O substituting for N (next to 1 Ga and 3 In) in In2GaN3 [C2221] (1 in 12) was studied in DFT-r2SCAN, where its unit-cell parameter a equals 4.866 Å, its lattice parameter b equals 14.46 Å, its unit cell dimension c equals 4.839 Å, its ⟨d⟩ from the doped site to its 4 NNs equals 2.169 Å and its volume change per atom equals 0.962 %. Magnesium-site aluminum (Al_Mg) (site 2 of 3) in Ba2Mg3Si4 [C2/m, No. 12] (Al doping level: 16.7%) was studied in DFT-r2SCAN, where its unit-cell parameter a equals 12.18 Å, its lattice parameter b equals 4.572 Å, its unit cell dimension c equals 15.51 Å, its ⟨d⟩ from the doped site to its 4 NNs equals 2.692 Å and its volume change per atom equals -1.407 %. Within DFT-r2SCAN, lead-site indium (In_Pb) in lead diselenide [I4/mcm, No. 140] (sublattice concentration 1/8) is found to have a unit-cell parameter a of 6.465 Å, a unit cell dimension c of 7.761 Å, a ⟨d⟩ from the doped site to its 8 NNs of 3.163 Å and a volume change per atom of -0.910 %. A substitutional mercury impurity (Hg_Al) in hcp aluminum (sublattice concentration 1/48) was studied in DFT-r2SCAN, where its unit-cell parameter a equals 2.815 Å, its unit cell dimension c equals 4.711 Å, its ⟨d⟩ from the doped site to its 12 NNs equals 2.890 Å and its volume change per atom equals 0.970 %. Au substituting for Ge in orthorhombic Cu2GeSe3 [Imm2] (1 in 5) was studied in DFT-r2SCAN, where its unit-cell parameter a equals 3.948 Å, its lattice parameter b equals 11.73 Å, its unit cell dimension c equals 5.590 Å, its ⟨d⟩ from the doped site to its 4 NNs equals 2.549 Å and its volume change per atom equals -0.009 %. Within DFT-HSE06, copper-site gold (Au_Cu) in delafossite ScCuO2 [R-3m, No. 166] (Au doping level: 6.25%) is found to have a unit-cell parameter a of 3.224 Å, a unit cell dimension c of 17.13 Å, a ⟨d⟩ from the doped site to its 2 NNs of 1.978 Å and a volume change per atom of 0.509 %. Iridium-site rhodium (Rh_Ir) in BaIrSnGe [P4/nmm, No. 129] (sublattice concentration 1/8) was studied in DFT-r2SCAN, where its unit-cell parameter a equals 4.224 Å, its unit cell dimension c equals 12.14 Å, its ⟨d⟩ from the doped site to its 4 NNs equals 2.461 Å and its volume change per atom equals 0.067 %. Zirconium-site scandium (Sc_Zr) in ZrRhGa [P-62m, No. 189] (Sc doping level: 11.1%) was studied in DFT-r2SCAN (remark: doubtful: the cells may differ in a second way, such as a distortion that only some of them made, so their differences needn't come from the stated change), where its unit-cell parameter a equals 7.201 Å, its unit cell dimension c equals 3.377 Å, its ⟨d⟩ from the doped site to its 13 NNs equals 2.976 Å and its volume change per atom equals -0.086 %.